| crystal | symmetry | functional | remark | result |
|---|---|---|---|---|
| sodium zinc fluoride | Pnma, No. 62 | r²SCAN | - | computed direct band gap 4.64 eV |
| manganese(III) fluoride | P321, No. 150 | HSE | - | computed direct band gap 2.59 eV |
| CsRbY2Se4 | P-6m2, No. 187 | HSE | - | computed direct band gap 3.55 eV; computed band-gap energy (incl. SOC) 2.60 eV; computed Eg^dir (with SOC) 3.44 eV |
| CsHgBr2 | I-42m | HSE | - | computed direct band gap 1.27 eV; computed band-gap energy (incl. SOC) 1.28 eV; computed Eg^dir (with SOC) 1.28 eV |
| BaCuF4 | Cmc21, No. 36 | HSE | - | computed direct band gap 4.52 eV |
| Cs2Pu3RuO12 | C2/m, No. 12 | HSE | - | computed direct band gap 1.81 eV |
| C6H8CoO4 | C2/c | HSE | - | computed direct band gap 4.48 eV |
| Sr3AcFe2O8 | Amm2, No. 38 | HSE | - | computed direct band gap 0.96 eV; computed band-gap energy (incl. SOC) 0.93 eV |
| Rb3Ho(BO3)2 | P-3m1, No. 164 | HSE | 4f levels left out | computed direct band gap 4.36 eV |
| Sr3MnTi2O9 | P-3m1, No. 164 | HSE | - | computed direct band gap 3.44 eV |
| Pb6LaO7Cl | C2/m, No. 12 | HSE | - | computed direct band gap 3.12 eV; computed band-gap energy (incl. SOC) 2.88 eV; computed Eg^dir (with SOC) 3.05 eV |
| Ca2Ti7O16 | R-3, No. 148 | HSE | - | computed direct band gap 4.26 eV; computed band-gap energy (incl. SOC) 4.16 eV |